First-principles data

compound  space group  method  remark  energy of formation [eV/atom]  experiment
ZrSnS2Se2  Cm  r2SCAN-L  doubtful: it includes the strain energy of another functional's geometry  -1.0  -
MoMnIr6  P-6m2  N12  not the ground state; doubtful: it includes the strain energy of another functional's geometry  -0.2  -
Ti2TlN  R3m  HSE06  doubtful: it includes the strain energy of another functional's geometry  -1.0  -
Fe$_8$Al  No. 139  PBEsol  -  -0.1  -
LaDyCu$_2$Si$_2$  No. 164  PBEsol  -  -0.6  -
Y$_2$Rh$_4$In$_3$  No. 164  PET-OMat-S (machine-learned potential)  -  -0.6  -
Cu$_3$AsSeS$_3$  No. 39  r2SCAN  -  -0.3  -
Pt$_3$Ni$_3$GeSi$_2$  No. 119  MS0  doubtful: it includes the strain energy of another functional's geometry  -0.5  -
LaFe$_2$C$_2$  No. 139  optPBE-vdW  -  -0.3  -
BaSr$_2$CdSb$_2$O  No. 107  MACE-MPA-0 (machine-learned potential)  -  -1.3  -
LaV$_2$B$_2$  No. 139  RPA@r2SCAN  -  -0.2  -
HfSi$_6$C$_3$Ge$_4$  No. 8  r2SCAN  doubtful: it includes the strain energy of another functional's geometry  0.1  -
CoReSe4  Cmmm  r2SCAN  -  -0.1  -
CrNiCo4Al2  R-3m  r2SCAN+rVV10  doubtful: it includes the strain energy of another functional's geometry  -0.2  -
Cs5AgO2Te  P4/mmm  PBEsol  -  -1.0  -
Ni$_2$B (dinickel boride)  No. 140  SCAN  doubtful: it includes the strain energy of another functional's geometry  -0.3  formation enthalpy = -63.8 kJ/mol, or -0.22 eV/atom (tetragonal, 298 K)
PbGe$_4$S$_2$Te$_3$  No. 8  SevenNet-l3i5 (machine-learned potential)  -  -0.2  -
BaSrScHfO$_6$  No. 216  PBEsol  -  -3.1  -
rock-salt germanium monosulfide  -  SCAN  -  -0.2  GeS (orthorhombic, Pnma): formation enthalpy = -0.358 eV/atom
Pd$_4$NiAgIn$_6$  No. 139  r2SCAN+rVV10  -  -0.4  -
LaRh2Ga2  P4/nmm  HSE06  -  -1.0  -
Ga$_3$BN$_2$As$_2$  No. 6  MACE-MPA-0 (machine-learned potential)  -  -0.1  -
Ti$_4$CdAu  No. 59  HSE06  doubtful: it relaxed to a cell whose proportions differ from the given one's by over 8%  -0.2  -
CrIr$_3$  No. 221  WC  -  -0.2  -
ErSc2Ga4  I4/mmm  MACE-MPA-0 (machine-learned potential)  -  -0.6  -
Ba$_4$HgPb$_2$  No. 166  LDA  -  -0.6  -
BaPbAl4O8  Pm  PBEsol  -  -2.8  -
LiZrPt$_2$  No. 123  MACE-MPA-0 (machine-learned potential)  -  -0.9  -
Au5AgP  P4/mmm  PET-OMat-S (machine-learned potential)  -  0.0  -
Ti$_8$Fe$_6$IrPt  No. 139  r2SCAN+rVV10  -  -0.4  -
HfSTe  No. 216  HSE06  -  -1.3  -
ZnSnO$_3$ (zinc metastannate)  No. 155  LDA  -  -1.9  -